rhombohedral ordered CsSn0.5Ge0.5I3 (R3m), uniaxial [11-20] strain of -1% by PET-MAD-S 1.6 (machine-learned potential) (remark: doubtful: the cells may differ in a second way, such as a distortion that only some of them made, so their differences needn't come from the stated change) => volume 46 Å³/atom
Ge6SSe2Te3 (C2/m) by PBEsol => volume 23 Å³/atom